Calculated properties

Task: estimate the r2SCAN result for ordered ZnTe₀.₅S₀.₅ (Cm) (T = 300 K).
Answer: frequency below which heat is carried (50%) 40 cm-1 and frequency below which heat is carried (90%) 66 cm-1

Task: estimate the r2SCAN result for MgB₂C₂ (Pnnm).
Answer: nearest neighbours (B–C) 1.57 Å and nearest neighbours (Mg–C) 2.32 Å

Q: What does r²SCAN+rVV10 give for ordered CuIn₀.₅Ga₀.₅Te₂ (I4̄)?
A: The mean phonon frequency (Cu) is 126 cm-1, the mean phonon frequency (In) is 118 cm-1, the mean phonon frequency (Ga) is 159 cm-1 and the mean phonon frequency (Te) is 118 cm-1.

Q: What does r²SCAN+rVV10 give for vanadium ditelluride (C2/m)?
A: The rms displacement along one axis at 0 K (V) is 0.050 Å and the rms displacement along one axis at 0 K (Te) is 0.039 Å.